Computed values

At the r2SCAN+SOC level, monoclinic TiNa2Sb2S6 (space group C2/m) shows a VB spin splitting of 0.00 meV, a valence-band spin-splitting coefficient α of 0.00 eV Å, a spin splitting Δ_CB of 0.00 meV and a conduction-band spin-splitting coefficient α of 0.00 eV Å.
According to r2SCAN+SOC, RbHfF5 (space group Cmce) has a VB spin splitting of 0.00 meV, a valence-band spin-splitting coefficient α of 0.00 eV Å, a spin splitting Δ_CB of 0.00 meV and a conduction-band spin-splitting coefficient α of 0.00 eV Å.
At the r2SCAN+SOC level, triclinic C11H16BrClNOPt (space group P-1) shows a VB spin splitting of 0.00 meV, a valence-band spin-splitting coefficient α of 0.00 eV Å, a spin splitting Δ_CB of 0.00 meV and a conduction-band spin-splitting coefficient α of 0.00 eV Å.
According to r2SCAN+SOC, monoclinic Ba2LiGeH (space group P2_1/m) has a VB spin splitting of 0.00 meV, a valence-band spin-splitting coefficient α of 0.00 eV Å, a spin splitting Δ_CB of 0.00 meV and a conduction-band spin-splitting coefficient α of 0.00 eV Å.
According to r2SCAN+SOC, triclinic C15H13KN2OS2 (space group P-1) has a VB spin splitting of 0.00 meV, a valence-band spin-splitting coefficient α of 0.00 eV Å, a spin splitting Δ_CB of 0.00 meV and a conduction-band spin-splitting coefficient α of 0.00 eV Å.
According to r2SCAN+SOC, monoclinic NaFrSO4 (space group P2_1/m) has a VB spin splitting of 0.00 meV, a valence-band spin-splitting coefficient α of 0.00 eV Å, a spin splitting Δ_CB of 0.00 meV and a conduction-band spin-splitting coefficient α of 0.00 eV Å.
According to r2SCAN+SOC, tetragonal BiAsO4 (space group I4_1/a) has a VB spin splitting of 0.00 meV, a valence-band spin-splitting coefficient α of 0.00 eV Å, a spin splitting Δ_CB of 0.00 meV and a conduction-band spin-splitting coefficient α of 0.00 eV Å.
According to r2SCAN+SOC, monoclinic VCaTlS4 (space group P2_1/m) has a VB spin splitting of 0.00 meV, a valence-band spin-splitting coefficient α of 0.00 eV Å, a spin splitting Δ_CB of 0.00 meV and a conduction-band spin-splitting coefficient α of 0.00 eV Å.